An In atom (bonded to 6 O; 3.56 Å from the defect) at an O vacancy holding two H (charge 0; as two H on metals; the missing O was bonded to 1 In and 3 Zn; nearest metals Zn at 1.9 Å, Zn at 1.9 Å, In at 2.1 Å, Zn at 2.2 Å and In at 3.6 Å) in amorphous In-Ga-Zn oxide (In:Ga:Zn = 5:1:6) was studied in DFT (r2SCAN) (remark: not checked against measurements; a learned potential made the glass; with the core hole its sign may differ), where its initial-state In 1s core-level shift (CLS) from the mean In binding energy in the defect-free film equals -0.49 eV and its initial-state contribution to the In 1s binding energy shift, referenced to the same atom with no defect present equals -0.01 eV.